Pb4MnSn11Te16 (space group Cm)
functional: r2SCAN+rVV10
volume: 32.1 Å³/atom

(001) Ag3Bi8S13 surface (space group C2/m)
functional: RPBE
remark: relaxed again to an a axis 7% longer than its try's
RPBE E_ad(CO): -0.27 eV

Fe3NiN (space group Pm-3m)
functional: r2SCAN+rVV10
modulus of rigidity (G): 60 GPa
elastic modulus: 164 GPa

Hf5TiN6 (space group C2/m), neutral N vacancy, N-rich
functional: r2SCAN meta-GGA
formation enthalpy: 3.45 eV

pseudobrookite cobalt dititanate
functional: r2SCAN+U+rVV10
mass density: 4.27 g/cm³
energy relative to the most stable decomposition products: 7 meV atom⁻¹

magnesium cyanamide (MgCN2) (space group R-3m)
functional: the study of doping limits (r2SCAN+rVV10, against HSE06's band edges)
p-type Fermi level limit above E_v: 0.99 eV
upper limit of the Fermi level under n-type doping, measured down from the CBM: 0.74 eV
larger of the doping-limit offsets E_C − E_lim(n) and E_lim(p) − E_V: 0.99 eV

Co5Ni7 (space group P4/mmm)
functional: r2SCAN meta-GGA
modulus of rigidity (G): 78 GPa
elastic modulus: 209 GPa

NdHfIr (space group P4/nmm)
functional: r2SCAN meta-GGA
modulus of rigidity (G): 25 GPa
elastic modulus: 69 GPa

Nb54C (space group P4/mmm), no spin
functional: r2SCAN meta-GGA
formation energy per atom: -0.02 eV atom⁻¹

TiMnIr2 (space group P4/mmm)
functional: r2SCAN meta-GGA
compression modulus: 234 GPa

B2 FeCo
functional: r2SCAN meta-GGA
maximum magnetic moment on an individual atom: 3.10 μ_B
magnetization: 2.46 T
absolute value of the spin polarization at E_F: 18 %
magnetic energy difference ΔE = E_other − E_FM (lowest-energy other order): 338 meV per magnetic atom
experimental value: ordered moment 3.05 μB (ordered CsCl type, for Fe, approximate), saturation magnetisation 2.433 T (wairauite)

Ba5Zn6 (space group Cmmm)
functional: r2SCAN+rVV10
calculated band-gap energy: 0.00 eV

Mn9Fe4Ga11 (space group Cmmm)
functional: r2SCAN meta-GGA
modulus of rigidity (G): 49 GPa
elastic modulus: 127 GPa

aluminum niobate (AlNbO4) (space group Cm)
functional: HSE06 hybrid DFT
calculated E_g^dir: 2.91 eV
mass density: 4.27 g/cm³

Cu2NiSiO5 (space group C2/m)
functional: r2SCANh
maximum magnetic moment on an individual atom: 1.71 μ_B
magnetization: 0.00 T
magnetic energy difference ΔE = E_other − E_FM (lowest-energy other order): -2 meV per magnetic atom

CaSb4Te7 (space group P-3m1)
functional: r2SCAN+rVV10
volume: 32.9 Å³/atom

Ba16SbO15 (space group Fmmm)
functional: r2SCAN0
magnetic moment per atom: 0.00 Bohr magnetons per atom

(001) Gd7Ir2Te2 surface (space group Imm2)
functional: r2SCAN+rVV10
E_surf: 0.98 J/m^2

Hf3Si (space group P42/n), (100) surface
functional: r2SCAN meta-GGA
E_surf: 2.13 J/m^2

(110) Sr2F5 surface (space group Ibam)
functional: r2SCAN+rVV10
E_surf: 0.70 J/m^2

Ba6Ga5N (space group R-3c)
functional: r2SCAN meta-GGA
formation energy per atom: -0.57 eV atom⁻¹

MnAlSi (space group I4mm)
functional: r2SCAN meta-GGA
volume: 11.9 Å³/atom

MoSi2-type FeAl2 (space group I4/mmm)
functional: r2SCAN meta-GGA
average vacancy-set energy: 1.87 eV

TiIn (space group P4/mmm)
functional: r2SCAN+rVV10
formation energy per atom: -0.28 eV atom⁻¹